compound & space group & case & theory & conduction-band effective mass [m0] \\
\hline
Al3PSb2 & Imm2, orthorhombic & - & PBE+D3(BJ) & 0.37 \\
Sn4SSe3 & Pm & - & LDA & 0.17 \\
GdScO3 & P3m1, trigonal & 1/1 superlattice & RPBE+U & 0.98 \\
InGaN2 & Cm & - & r²SCAN & 0.08 \\